Calculated properties

Formula, Symmetry, Case, Theory, Ionization potential [eV]
CdZn2SSe2(010) slab, No. 8, d_slab = 6.1 Å, GGA-PBE, 5.76